Q: What does r2SCAN+rVV10 give for Ba3AgN (space group P63/mmc)?
A: The electrons per atom (filled shells, Ba 5p) is 6.0, the band centre from the Fermi level (filled shells, Ba 5p) is -14.13 eV, the electrons per atom (filled shells, Ag 4d) is 9.9, the band centre from the Fermi level (filled shells, Ag 4d) is -4.59 eV, the electrons per atom (filled shells, N 2p) is 4.7 and the band centre from the Fermi level (filled shells, N 2p) is -2.28 eV.

Q: What does r2SCAN+U give for K$_3$CuCd$_2$F$_9$ (space group C2/m, no. 12)?
A: The electrons per atom (filled shells, F 2p) is 5.8 and the band centre from the valence band top (filled shells, F 2p) is -2.88 eV.

Q: What does r2SCAN meta-GGA give for In4P6N12S (space group Cm)?
A: The electrons per atom (filled shells, In 5s) is 1.2, the band centre from the valence band top (filled shells, In 5s) is -4.49 eV, the electrons per atom (filled shells, In 5p) is 0.9, the band centre from the valence band top (filled shells, In 5p) is -4.89 eV, the electrons per atom (filled shells, P 3p) is 1.2 and the band centre from the valence band top (filled shells, P 3p) is -8.77 eV.

Q: What does r2SCAN meta-GGA give for Ba$_3$Pd$_2$Zn$_9$ (space group Immm, no. 71)?
A: The electrons per atom (filled shells, Ba 5p) is 6.0, the band centre from the Fermi level (filled shells, Ba 5p) is -13.81 eV, the electrons per atom (filled shells, Pd 4d) is 9.6, the band centre from the Fermi level (filled shells, Pd 4d) is -3.05 eV, the electrons per atom (filled shells, Zn 3d) is 10 and the band centre from the Fermi level (filled shells, Zn 3d) is -7.43 eV.

Q: What does r2SCAN meta-GGA give for Zr$_3$Zn$_4$Se (space group I4/mcm, no. 140)?
A: The electrons per atom (filled shells, Zr 4d) is 3.6, the band centre from the Fermi level (filled shells, Zr 4d) is -2.20 eV, the electrons per atom (filled shells, Zn 3d) is 9.9, the band centre from the Fermi level (filled shells, Zn 3d) is -7.46 eV, the electrons per atom (filled shells, Se 4p) is 4.4 and the band centre from the Fermi level (filled shells, Se 4p) is -5.37 eV.

Task: estimate the r2SCAN meta-GGA result for Ca8PdAu2 (space group Cm).
Answer: electrons per atom (filled shells, Pd 4d) 9.7, band centre from the Fermi level (filled shells, Pd 4d) -3.00 eV, electrons per atom (filled shells, Au 5d) 9.8 and band centre from the Fermi level (filled shells, Au 5d) -4.87 eV

Q: What does r2SCAN meta-GGA give for Cu$_2$MgO$_4$ (space group Pbcm, no. 57)?
A: The electrons per atom (filled shells, Cu 3d) is 9.0, the band centre from the valence band top (filled shells, Cu 3d) is -2.77 eV, the electrons per atom (filled shells, O 2p) is 5.1 and the band centre from the valence band top (filled shells, O 2p) is -2.89 eV.

Q: What does r2SCAN+U give for double perovskite BaLaMn$_2$O$_6$?
A: The electrons per atom (filled shells, Ba 5p) is 5.9, the band centre from the Fermi level (filled shells, Ba 5p) is -11.13 eV, the electrons per atom (filled shells, La 5d) is 1.1, the band centre from the Fermi level (filled shells, La 5d) is -3.54 eV, the electrons per atom (filled shells, La 4f) is 0.2 and the band centre from the Fermi level (filled shells, La 4f) is -2.53 eV.